Relaxed structures from a DFT study of Al(CH3CH(CH2)CH3)3 adsorbed on Al/Ni-terminated NiAl(110) precovered with 1.8 CH3CH(CH2)CH3 per nm²

They can include metastable forms and reference structures, such as a clean host or a free molecule. Learned potentials proposed many of the starting structures, and made any amorphous part.

A slab (Al57C24H54Ni56), relaxed in rev-vdW-DF2 with the first 56 atoms held:
191
Lattice="14.112 0 0 -4.704 11.6418 0 0 0 32.5" pbc="T T F"
Ni 0 0 6
Ni 7.056 0 6
Al 4.704 0.832 6
Al 11.76 0.832 6
Ni 2.352 1.663 6
Ni 9.408 1.663 6
Al 0 2.495 6
Al 7.056 2.495 6
Ni 4.704 3.326 6
Ni 11.76 3.326 6
Al 2.352 4.158 6
Al 9.408 4.158 6
Ni 0 4.989 6
Ni 7.056 4.989 6
Al -2.352 5.821 6
Al 4.704 5.821 6
Ni 2.352 6.652 6
Ni 9.408 6.652 6
Al 0 7.484 6
Al 7.056 7.484 6
Ni -2.352 8.316 6
Ni 4.704 8.316 6
Al 2.352 9.147 6
Al 9.408 9.147 6
Ni 0 9.979 6
Ni 7.056 9.979 6
Al -2.352 10.81 6
Al 4.704 10.81 6
Ni 3.528 0 8.037
Ni 10.584 0 8.037
Al 1.176 0.832 8.037
Al 8.232 0.832 8.037
Ni 5.88 1.663 8.037
Ni 12.936 1.663 8.037
Al 3.528 2.495 8.037
Al 10.584 2.495 8.037
Ni 1.176 3.326 8.037
Ni 8.232 3.326 8.037
Al -1.176 4.158 8.037
Al 5.88 4.158 8.037
Ni 3.528 4.989 8.037
Ni 10.584 4.989 8.037
Al 1.176 5.821 8.037
Al 8.232 5.821 8.037
Ni -1.176 6.652 8.037
Ni 5.88 6.652 8.037
Al 3.528 7.484 8.037
Al 10.584 7.484 8.037
Ni 1.176 8.316 8.037
Ni 8.232 8.316 8.037
Al -1.176 9.147 8.037
Al 5.88 9.147 8.037
Ni -3.528 9.979 8.037
Ni 3.528 9.979 8.037
Al 1.176 10.81 8.037
Al 8.232 10.81 8.037
Ni 2.352 1.64 10.041
Ni 9.423 1.658 10.029
Al 7.084 2.509 10.029
Ni 4.715 3.33 10.029
Ni 11.759 3.321 10.04
Al 2.343 4.138 10.046
Ni -0.025 4.987 10.048
Ni 7.068 5.002 10.043
Ni 9.395 6.631 10.008
Ni 2.374 6.653 10.046
Al 7.063 7.492 10.048
Al 9.397 9.139 10.041
Al 2.37 9.153 10.045
Ni 7.058 9.989 10.034
Ni 9.405 11.635 10.029
Al 4.702 0.814 10.103
Al 11.763 0.833 10.069
Al -0.003 2.487 10.065
Al 9.414 4.15 10.064
Al -2.35 5.817 10.091
Al 4.721 5.812 10.056
Al 0 7.477 10.121
Ni -2.345 8.308 10.078
Ni 4.705 8.314 10.061
Al -2.332 10.804 10.091
Al 4.703 10.811 10.083
Ni 2.339 11.631 10.112
Ni 0.017 9.946 10.217
Ni 5.963 1.805 11.94
Ni -3.586 9.957 11.949
Ni 10.608 0.002 12.001
Ni 12.931 1.648 11.997
Ni 1.164 3.291 11.988
Ni 8.24 3.339 11.991
Ni 3.538 4.973 11.956
Ni 10.559 4.96 11.999
Ni 5.919 6.676 11.971
Ni 1.336 8.305 11.992
Ni 8.222 8.314 11.978
Ni 3.546 9.981 12.036
Al 3.52 2.517 12.117
Al 1.199 5.751 12.093
Ni -1.2 6.572 12.089
Al 10.507 7.447 12.095
Ni -1.224 11.62 12.081
Al 1.152 0.813 12.184
Al 8.28 0.851 12.162
Al 10.583 2.486 12.212
Al -1.19 4.111 12.2
Al 5.887 4.216 12.199
Al 8.236 5.819 12.215
Al 3.6 7.432 12.177
Al -1.255 9.076 12.246
Al 5.921 9.161 12.168
Al 8.228 10.806 12.211
Al 1.175 10.888 12.244
C 2.693 8.54 13.8
H -0.933 6.869 13.929
H -0.85 11.506 13.948
C -1.204 7.97 14.026
H 1.591 8.594 13.977
H 3.036 9.581 14.013
C 0.265 11.302 14.053
H 5.803 1.658 14.215
H 3.931 6.794 14.439
H 10.789 7.735 14.455
H -0.303 8.349 14.545
H 0.261 10.37 14.648
H -2.831 10.157 14.689
H 7.609 0.096 14.895
C 5.54 0.817 14.9
C 3.311 7.598 14.898
H 1.534 6.326 15.01
C -2.398 8.04 14.999
H 5.044 8.884 15.236
H 3.594 1.693 15.368
C -2.635 9.456 15.518
C 6.823 0.395 15.61
C 2.205 6.891 15.679
H -2.131 6.013 15.774
C 4.24 8.396 15.812
C 4.502 1.348 15.891
C -2.214 7.045 16.149
H -1.754 9.821 16.073
H 7.226 1.219 16.22
H 1.596 7.623 16.236
H -3.501 9.486 16.198
H 3.678 9.182 16.343
H 1.929 11.179 16.278
H 2.633 6.177 16.4
H 4.9 2.197 16.47
H 4.201 0.56 16.602
H 4.711 7.738 16.559
H -1.294 7.276 16.713
H 11.05 7.088 16.85
H 0.68 9.29 18.057
H 0.936 10.921 18.728
H -1.742 9.203 18.754
C 0.938 9.845 18.975
H 1.971 9.567 19.251
H -1.62 10.878 19.353
C -1.49 9.819 19.633
C -0.055 9.561 20.108
H 0.023 8.487 20.366
H -2.217 9.591 20.427
H 0.248 11.471 21.101
H 2.402 7.612 21.259
C 0.301 10.394 21.355
H -0.483 10.245 22.127
H 8.583 0.054 22.186
C 2.704 8.098 22.206
H 3.81 8.123 22.196
Al 2.038 9.969 22.212
H 0.364 6.621 22.425
H 6.483 1.407 22.649
H 8.735 2.426 23.004
C 3.153 11.412 22.976
H 2.686 6.222 23.297
C 0.712 7.042 23.38
C 2.231 7.228 23.391
C 7.121 1.028 23.47
H 0.196 8.008 23.525
H 3.779 11.008 23.796
C 8.095 2.148 23.855
H 7.563 3.053 24.19
H 0.382 6.372 24.188
H 0.744 11.573 24.374
C 6.205 0.685 24.65
H 8.755 1.821 24.676
C 2.692 7.814 24.727
H 3.78 7.975 24.743
H 2.21 8.792 24.913
H 5.668 1.572 25.02
H 6.796 0.277 25.487
H 2.43 7.156 25.57
